Computed values

DFT (r2SCAN) run on SrSc₂Pt₂ in I4/mmm finished: mean net atomic charge of Sr from Bader analysis = 1.37 e, mean net atomic charge of Sc from Bader analysis = 1.49 e, mean net atomic charge of Pt from Bader analysis = -2.17 e